First-principles data

LiCaAlN2 (P-1), (101) surface; r²SCAN; surface energy per unit area 1.4 J m⁻²